Q: What does rev-vdW-DF2 give for Ni/Si-terminated NiSi(010) with one Ni atom 5.0 Å below the surface replaced by Mg (b < a < c setting) (remark: this method missed its lab check on pure metals)?
A: The substitution energy (Mg taken from solid Mg, Ni returned to ferromagnetic solid Ni) is 2.48 eV.

Task: estimate the BEEF-vdW on rescaled rev-vdW-DF2 geometries result for one zirconium atom incorporated on the silicon sublattice in the outermost plane of the silicon-terminated (011) face of IrSi (b < a < c setting) (remark: the same calculation in rev-vdW-DF2 missed its lab check on pure metals).
Answer: substitution energy (Zr taken from solid Zr, Si returned to solid Si) -0.11 eV

Q: What does rev-vdW-DF2 give for Pt-for-N substitution at one site in the top plane of the N-terminated epsilon-TaN(10-11) surface (off-site relaxation of Pt) (remark: this method missed its lab check on pure metals)?
A: The substitution energy (Pt taken from solid Pt, N returned to gaseous NH3 minus 3/2 H2) is 1.20 eV and the segregation energy (from the like site 4.8 Å deep, negative if this site is favored) is -5.70 eV.

Q: What does rev-vdW-DF2 give for one Sb atom filling a single Ti vacancy 1.1 Å beneath the Si/Ti-terminated (0001) facet of Ti5Si3 (off-site relaxation of Sb) (remark: this method missed its lab check on pure metals; not fully relaxed; metastable, as a structure with a displaced host atom lies over 1 eV lower)?
A: The substitution energy (Sb taken from gaseous SbH3 minus 3/2 H2, Ti returned to solid Ti) is 0.15 eV and the segregation energy (from the like site 3.8 Å deep, negative if this site is favored) is -1.54 eV.

Task: estimate the PBEsol on r2SCAN geometries result for B_Ta in a-Ni50Ta50 (averaged over the different sites) (remark: not checked against measurements; a learned potential made the glass; only 2 sites gave a value).
Answer: substitution energy (against bulk B and bulk Ta) 0.14 eV

Task: estimate the RPBE on rescaled rev-vdW-DF2 geometries result for the hexagonal MoSi2(10-11) surface (Si-terminated) containing one Nb-on-Mo point defect at a depth of 1.7 Å (remark: the same calculation in rev-vdW-DF2 missed its lab check on pure metals).
Answer: substitution energy (Nb taken from solid Nb, Mo returned to solid Mo) -0.31 eV and segregation energy (from the like site 4.6 Å deep, negative if this site is favored) -0.16 eV

Task: estimate the rev-vdW-DF2 result for Nb in place of one Cu atom 2.1 Å below the Cu(111) surface (remark: this method missed its lab check on pure metals).
Answer: substitution energy (Nb taken from solid Nb, Cu returned to solid Cu) 1.26 eV and segregation energy (from the like site 4.1 Å deep, negative if this site is favored) 0.03 eV

Q: What does r2SCAN+rVV10 on rescaled rev-vdW-DF2 geometries give for substitutional S at the Ti site 4.6 Å below the Si/Ti-terminated C54-TiSi2(131) surface (shortest axis a, longest axis c, sulfur relaxes out of the lattice site) (remark: the same calculation in rev-vdW-DF2 missed its lab check on pure metals)?
A: The substitution energy (S taken from gaseous H2S minus H2, Ti returned to solid Ti) is 3.81 eV.

Q: What does rev-vdW-DF2 give for a ferromagnetic Ni(100) slab with one Pt-for-Ni substitution 5.2 Å below the surface (remark: this method missed its lab check on pure metals)?
A: The substitution energy (Pt taken from solid Pt, Ni returned to ferromagnetic solid Ni) is -0.13 eV.

Task: estimate the rev-vdW-DF2 result for As_Al in NiAl(100) (Al termination, depth 5.7 Å) (remark: this method missed its lab check on pure metals; the clean slab may be magnetic; run without spin, though it may be magnetic).
Answer: substitution energy (As taken from gaseous AsH3 minus 3/2 H2, Al returned to solid Al) 0.91 eV

Task: estimate the r2SCAN+rVV10 on rescaled rev-vdW-DF2 geometries result for Ru substituting for one Ti atom 4.2 Å below the (100) surface of TiN (remark: the same calculation in rev-vdW-DF2 missed its lab check on pure metals).
Answer: substitution energy (Ru taken from solid Ru, Ti returned to solid Ti) 5.33 eV

Q: What does r2SCAN+rVV10 on rescaled rev-vdW-DF2 geometries give for Pd substituting for one W atom at a depth of 2.2 Å in W(110) (remark: the same calculation in rev-vdW-DF2 missed its lab check on pure metals)?
A: The substitution energy (Pd taken from solid Pd, W returned to solid W) is 1.33 eV and the segregation energy (from the like site 4.4 Å deep, negative if this site is favored) is -0.07 eV.

Task: estimate the BEEF-vdW on rescaled rev-vdW-DF2 geometries result for the Mg_Si defect 0.4 Å beneath the Sc-terminated (010) surface of ScSi (c shortest, b longest axis (c < a < b)) (remark: the same calculation in rev-vdW-DF2 missed its lab check on pure metals).
Answer: substitution energy (Mg taken from solid Mg, Si returned to solid Si) 1.81 eV and segregation energy (from the like site 5.4 Å deep, negative if this site is favored) -0.59 eV

Q: What does rev-vdW-DF2 give for Sc replacing one Ni atom at a depth of 0.7 Å in Ni-terminated δ-Ni2Si(100) (lattice constants ordered b < a < c, scandium displaced from the site upon relaxation) (remark: this method missed its lab check on pure metals; the clean slab may be magnetic; run without spin, though it may be magnetic)?
A: The substitution energy (Sc taken from solid Sc, Ni returned to ferromagnetic solid Ni) is -0.24 eV.

Q: What does PBEsol on r2SCAN geometries give for Au_Ta in a-Ni50Ta50 (averaged over the different sites) (remark: not checked against measurements; a learned potential made the glass; only 2 sites gave a value)?
A: The substitution energy (against bulk Au and bulk Ta) is -0.10 eV.